Q: What does r2SCAN+SOC give for Ti3In3Al2 in P-62m, No. 189?
A: The density of states within about 0.2 eV of the Fermi level is 0.798 states/eV per atom.

Q: What does DFT (LDA) give for MgCu2Ga in P4/mmm, No. 123?
A: The density of states within about 0.2 eV of the Fermi level is 0.249 states/eV per atom and the mean Fermi velocity is 11.04 10⁵ m/s.

Q: What does r2SCAN+SOC give for NbP in Cmcm, No. 63?
A: The density of states within about 0.2 eV of the Fermi level is 0.484 states/eV per atom and the mean Fermi velocity is 4.772 10⁵ m/s.

Task: estimate the rMS-RPBEl result for Pd4Cu3 in R3, No. 146.
Answer: density of states within about 0.2 eV of the Fermi level 0.885 states/eV per atom

Task: estimate the vdW-DF-cx result for dhcp Pd (+1.6% uniaxial strain along [11-20]).
Answer: density of states within about 0.2 eV of the Fermi level 2.159 states/eV per atom, mean Fermi velocity 2.366 10⁵ m/s, energy relative to the unstrained cell 1.298 meV/atom and uniaxial stress, positive in tension 1.630 GPa

Task: estimate the hybrid DFT (HSE06) result for NbCo2Cu in Fm-3m.
Answer: density of states within about 0.2 eV of the Fermi level 0.162 states/eV per atom and mean Fermi velocity 3.861 10⁵ m/s

Q: What does r2SCAN+rVV10 give for Pt5SiP in P4/mmm, No. 123?
A: The density of states within about 0.2 eV of the Fermi level is 0.385 states/eV per atom.

Q: What does SG4 give for ScMoC2 in P63/mmc, No. 194?
A: The density of states within about 0.2 eV of the Fermi level is 0.619 states/eV per atom.